At the mBJ level, tetragonal HfZrSi2O8 in I-4m2, #119 shows a directionally averaged hole effective mass (harmonic mean) of 2.946 m_0.